First-principles data

Calculations on IrFeCaSi₂ in I-4m2 with r2SCAN yield a largest atomic moment of 2.15 μB, a magnetisation of 0.00 T, a size of the spin polarisation at Fermi level of 0.0 % and a lead of parallel spins over the best other order of -74 meV per magnetic atom.